DFT results

Formula  System  Theory  Remark  E$_{th}$ (thermochemical, 0 K) [eV]
the gas-phase dissociative ionization e⁻ + SF2Br → SFBr + F⁺ + 2 e⁻  -  B2GP-PLYP-D3(BJ)//ωB97X-D3(BJ)  not checked against measurements  19.41
reaction NiCl$_{2}$(C$_{2}$H$_{4}$)(g) + e⁻ → NiCl$_{2}$⁻(g) + C$_{2}$H$_{4}$⁺(g) + e⁻  -  ωB97M-V//ωB97X-D3(BJ)  not checked against measurements  7.87
the gas-phase dissociative electron attachment e⁻ + GeCl2(NEt2) → GeCl2⁻ + NEt2  -  B2GP-PLYP-D3(BJ)//ωB97X-D3(BJ)  not checked against measurements  -0.11
gas-phase dissociative ionization e⁻ + Ru(dmbd) → Ru⁺ + dmbd + 2 e⁻  dmbd: 2,3-dimethylbutadiene  B2GP-PLYP-D3(BJ)//ωB97X-D3(BJ)  not checked against measurements; an atom's spin-orbit lowering may be too small  9.84